At the LDA level, neutral V(S) (site 6 of 8) in trigonal W2TiMoS8 [P3m1] (48-atom cell) shows a near-Fermi-level density of states (DOS, window half-width ≈ 0.4 eV) of 0.171 states/eV per atom. According to PBEsol, monoclinic CdSnAsSb [Cc] (remark: without LO-TO splitting) has a maximum zone-center phonon frequency (no LO-TO splitting) of 214 cm⁻¹. At the r2SCAN level, a neutral Sc vacancy in Y2Sc2In3N7 [C2/m] (42-atom cell, from the pure elements) shows a ΔE_f of 10.09 eV. At the HSE06 level, Co(Zr) in cubic barium zirconate [Pm-3m] (1 in 8) shows a cell parameter a of 4.164 Å, an average distance from the dopant site to its 6 nearest neighbors of 2.010 Å and a relative change in volume per atom of -2.016 %. At the vdW-DF2 level, a neutral La vacancy in a sheet of LaH2Cl (72-atom cell) shows a cell spin magnetic moment of 1 μ_B and a largest on-site spin moment of 0.090 μ_B. At the r2SCAN level, a neutral O interstitial in ZnGa2SnN4 [I-4] (40-atom cell, from the pure elements) shows a ΔE_f of 1.42 eV. According to r2SCAN+SOC, tetragonal Ir3Ga2Al [P4/mmm] (remark: doubtful: it includes the strain energy of another functional's geometry) has a formation energy of -0.60 eV per atom. According to r2SCAN+D3(BJ), neutral V(Se) (site 2 of 3) in trigonal Hf2TaSe3Te3 [P3m1] (36-atom cell, from the pure elements) has a ΔE_f of 4.39 eV.